Simulation summary

GGA-PBEsol run on Zr12BC6N5 (P-3m1) finished: average volume per atom = 12 Å3/atom